DFT results

## W3MoN4 in Pmn21
PBEsol results
calculated bandgap: 0.00 eV

## SrMgCu2Si2 in P-3m1, Ag dopant on a Mg site, 1 in 4
HSE06 results
substitution energy E_sub: 0.92 eV

## Ti5V3C2N2(010) surface in Cm, 6.8 Å film
r2SCAN results
avg. NN distance rNN: 2.002 Å
vertical distance between the film's topmost and bottommost nuclei: 6.193 Å
shortest interatomic contact: 1.932 Å

## LaNi4B in P6/mmm, C dopant on a B site, 1 in 6
BEEF-vdW results
remark: doubtful: it includes the strain energy of another functional's geometry
substitution energy E_sub: 1.20 eV

## LaNiAu2(010) surface in Cmcm, 14.6 Å film
HSE06 results
calculated bandgap: 0.00 eV

## CdZnO2 in I-42d, neutral Cd vacancy, 32-atom cell, from the pure elements
HSE06 results
remark: doubtful: it includes the strain energy of another functional's geometry
defect formation enthalpy ΔHf: 5.09 eV

## SnPtO4 in Cmmm, (010) surface, 6.6 Å film
MACE-MPA-0 (machine-learned potential) results
γ_surf: 0.68 J/m^2

## CdZnTe2 in P1, Mn dopant on a Zn site (site 3 of 4), 1 in 8
r2SCAN+rVV10 results
total spin moment per cell: 5 μ_B
maximum local spin moment: 4.508 μ_B

## Ti2Pt3S5Se5 in Cm, sheet, 1 layer
r2SCAN+D3(BJ) results
remark: doubtful
EA: 5.16 eV

## Ru2Si, (010)-oriented film, about 8 Å thick, with Co for the outermost Ru
HSE12 results
remark: doubtful
vacuum work function: 4.31 eV

## Ba6PdN in C2/m, Pb dopant on a Pd site, 25% Pb
r2SCAN results
lattice constant a: 7.902 Å
unit-cell parameter b: 13.39 Å
unit-cell parameter c: 7.467 Å
average of the 6 shortest interatomic distances from the doping site: 3.479 Å
lattice volume change on a per-atom basis: 0.544 %

## Sn2GeSi11 in P1, In dopant on a Sn site (next to 2 Si and 2 Sn), 1 in 4
HSE06 results
density of states within about 0.4 eV of the Fermi energy: 0.034 states/eV per atom

## HfSeTe in F-43m, (001) surface, 10.9 Å film
MS-PBEl results
remark: doubtful: it includes the strain energy of another functional's geometry
γ_surf: 0.32 J/m^2

## Ge5Si3C2(010) surface in Imm2, 5.4 Å film
HISS results
remark: doubtful: it includes the strain energy of another functional's geometry
γ_surf: 1.20 J/m^2

## Hf6In2S in Fm-3m
HSE06 results
calculated bandgap: 0.21 eV

## Ba2Au3Zn4Sn in C222, neutral Sn antisite on the Au site (4-fold site), 30-atom cell
HSE06 results
density of states within about 0.4 eV of the Fermi energy: 0.388 states/eV per atom